Cs4NBr in P-43m was studied in PET-OMat-S (machine-learned potential), where its lowest zone-center optical phonon frequency (negative if imaginary) equals 22.51 cm^-1.

Within DFT (LDA), ZrPtSi in F-43m (-1.5% biaxial strain in the (001) plane) is found to have a lowest zone-center optical phonon frequency (negative if imaginary) of 221.9 cm^-1.

rhombohedral NiCuAl2 in R3m was studied in EAM (force field) (remark: doubtful: it relaxed to a cell whose proportions differ from the given one's by over 8%), where its lowest zone-center optical phonon frequency (negative if imaginary) equals 83.61 cm^-1.

delta-TiH2 in Fm-3m was studied in DFT-PBE, where its lowest zone-center optical phonon frequency (negative if imaginary) equals 1106 cm^-1.

trigonal HgZn7S6Te2 in P3m1 was studied in SevenNet-0 (machine-learned potential), where its lowest zone-center optical phonon frequency (negative if imaginary) equals 20.33 cm^-1.

Mg8S4Se3Te in P3m1 was studied in MACE-MPA-0 (machine-learned potential), where its lowest zone-center optical phonon frequency (negative if imaginary) equals 23.07 cm^-1.

hexagonal RbAu5 in P6/mmm was studied in DFT (LDA), where its lowest zone-center optical phonon frequency (negative if imaginary) equals 59.76 cm^-1.

cubic KMgLaWO6 in F-43m was studied in PET-OMAD-S+D3(BJ) (machine-learned potential), where its lowest zone-center optical phonon frequency (negative if imaginary) equals -170.0 cm^-1.

tetragonal TiHfCN in P4/mmm was studied in PET-OMAD-S (machine-learned potential), where its lowest zone-center optical phonon frequency (negative if imaginary) equals 220.9 cm^-1.

1T-NbTe2 in P-3m1 (-3% biaxial strain in the (0001) plane) was studied in PBE+D3(BJ), where its lowest zone-center optical phonon frequency (negative if imaginary) equals 110.9 cm^-1.

Within PET-OMat-S (machine-learned potential), BaBi2 in Cmcm is found to have a lowest zone-center optical phonon frequency (negative if imaginary) of -97.42 cm^-1.

Within EAM (force field), cubic FeCoPt2 in F-43m is found to have a lowest zone-center optical phonon frequency (negative if imaginary) of 145.9 cm^-1.

grattarolaite (Fe3PO7) in R3m (-1.5% biaxial strain in the (0001) plane) was studied in DFT-PBEsol (remark: not the ground state), where its lowest zone-center optical phonon frequency (negative if imaginary) equals 22.33 cm^-1.

Within DFT (LDA), trigonal Pb2SSe in P3m1 is found to have a lowest zone-center optical phonon frequency (negative if imaginary) of 15.70 cm^-1.

Within PET-OMat-S (machine-learned potential), tetragonal Mn2TlS2 in I4/mmm (remark: doubtful: it relaxed to a cell whose proportions differ from the given one's by over 8%) is found to have a lowest zone-center optical phonon frequency (negative if imaginary) of 30.31 cm^-1.

Within DFT-PBEsol, L10 NiFe (ε_biax = +3% in the (100) plane, all other strains zero) is found to have a lowest zone-center optical phonon frequency (negative if imaginary) of 185.9 cm^-1.